First-principles data

| Formula | Symmetry | Case | Theory | Remark | Result |
|---|---|---|---|---|---|
| TaCu3 | No. 123 | - | PET-OMAD-S (machine-learned potential) | - | heat of formation 0.08 eV per atom |
| ordered In0.5Al0.5P | No. 122 | +3% biaxial strain in the (001) plane, other dimensions held | HISS+SOC | without LO-TO splitting | highest phonon wavenumber at q = 0 (without LO–TO splitting) 414 cm^-1 |